crystal; system; method; remark; result
Zn-O cleavage step in wet etching of In, Ga, Zn or Sn oxide (e.g. IGZO or ITO) with aqueous HCl (cluster model Zn(OH)(H₂O)₂-OSn(OH)₃); via initial addition of the incoming ligand to the metal, 1 M etchant as a preformed complex, 3 added explicit waters; ωB97M-V/SMD//B3LYP-D4; "this method missed its lab check; the change with temperature is unreliable; the metal has fewer neighbors than in many solids, so may react far more easily than its film; the metal may hold too few waters; ωB97M-V's barriers on metals are below measured ones; forms with a further bridge, which can be much lower, were left out"; "overall free-energy barrier ΔG‡ (80 °C, largest climb from the reactants or any earlier minimum) 30.9 kJ mol⁻¹; log₁₀(k_TST/s⁻¹) per bond (80 °C, [preassociated etchant] = 1 M) 8.3"
Si–H bond cleavage in the silicon cluster model SiH₂(SiH₃)-H by NH₂O⁻ in aqueous solution; 3 additional explicit water molecules, 1 M etchant, associative mechanism; ωB97M-V/SMD//B3LYP-D4; "this method missed its lab check; the change with temperature is unreliable"; "overall free-energy barrier ΔG‡ (80 °C, largest climb from the reactants or any earlier minimum) 76.6 kJ mol⁻¹; log10 of the Eyring rate constant per bond (s⁻¹) at 80 °C and 1 M etchant 1.5"
H₂F₃⁻-induced splitting of Si(OSiH₃)₃-OSiH₃ (SiO₂ model cluster) at its Si–O bond under aqueous conditions; 3 additional explicit water molecules, 1 M etchant, associative mechanism; ωB97M-V/SMD//B3LYP-D4; "this method missed its lab check; the change with temperature is unreliable"; "overall free-energy barrier ΔG‡ (80 °C, largest climb from the reactants or any earlier minimum) 63.5 kJ mol⁻¹; log10 of the Eyring rate constant per bond (s⁻¹) at 80 °C and 1 M etchant 3.5"
scission of the Ge-F bond of Ge(OH)₃-F by HF with H₃O⁺ in water; associative mechanism, 3 additional explicit waters, preformed etchant complex at 1 mol/L; ωB97M-V/SMD//B3LYP-D4; "this method missed its lab check; the change with temperature is unreliable"; "activation free energy at 80 °C (largest rise from the reactants or any earlier minimum, on or off the pathway) 43.9 kJ mol⁻¹; log₁₀(k_TST/s⁻¹) per bond (80 °C, [preassociated etchant] = 1 M) 6.4"
Ge–H bond of GeH₂(SiH₃)–H, a SiGe cluster model, cleaved by F⁻ with NH₄⁺ in water; 3 additional explicit water molecules, 1 M preassociated etchant, direct pathway without adduct formation; ωB97M-V/SMD//B3LYP-D4; "this method missed its lab check; the change with temperature is unreliable; ωB97M-V's barriers for Ge and SiGe are far above those from measured etch rates"; "overall free-energy barrier ΔG‡ (80 °C, largest climb from the reactants or any earlier minimum) 152.3 kJ mol⁻¹; log₁₀(k_TST/s⁻¹) per bond (80 °C, [preassociated etchant] = 1 M) -9.7"
cleavage of the SiH₂-Si back bond (the Si-Si bond) by water with NH₃ as helper on an edge of a ten-atom Si cluster capped with H, representing a Si(100) face, in aqueous solution; 1 M etchant, +3 explicit H2O, direct reaction, no adduct formed; ωB97M-V/SMD//B3LYP-D4; "this method missed its lab check; the change with temperature is unreliable"; "overall free-energy barrier ΔG‡ (80 °C, largest climb from the reactants or any earlier minimum) 84.2 kJ mol⁻¹; log10 of the Eyring rate constant per bond (s⁻¹) at 80 °C and 1 M etchant 0.4"
bond-cleaving attack of F⁻ in water on the Zr–N bond of ZrF₃-NH₂ (a model cluster for an oxidized Zr nitride surface); pathway with the entering group first bound to the metal, at 1 M etchant with 3 more explicit waters; ωB97M-V/SMD//B3LYP-D4; "this method missed its lab check; the change with temperature is unreliable; the metal has fewer neighbors than in many solids, so may react far more easily than its film; the metal may hold too few waters; ωB97M-V's barriers on metals are below measured ones"; "overall free-energy barrier ΔG‡ (80 °C, largest climb from the reactants or any earlier minimum) 49.1 kJ mol⁻¹; log10 of the Eyring rate constant per bond (s⁻¹) at 80 °C and 1 M etchant 5.6"
aqueous Ti(OH)₂F-OTi(OH)₃ + H₃PO₄ reaction (Ti–O cleavage, TiO₂ cluster model); pathway with the entering group first bound to the metal, at 1 M etchant with 3 more explicit waters; ωB97M-V/SMD//B3LYP-D4; "this method missed its lab check; the change with temperature is unreliable; the vibrations don't confirm a saddle; the metal has fewer neighbors than in many solids, so may react far more easily than its film; the metal may hold too few waters; ωB97M-V's barriers on metals are below measured ones; forms with a further bridge, which can be much lower, were left out"; "overall free-energy barrier ΔG‡ (80 °C, largest climb from the reactants or any earlier minimum) 51.3 kJ mol⁻¹; log10 of the Eyring rate constant per bond (s⁻¹) at 80 °C and 1 M etchant 5.3; overall free-energy barrier ΔG‡ (160 °C, largest climb from the reactants or any earlier minimum) 53.7 kJ mol⁻¹; log10 of the Eyring rate constant per bond (s⁻¹) at 160 °C and 1 M etchant 6.5"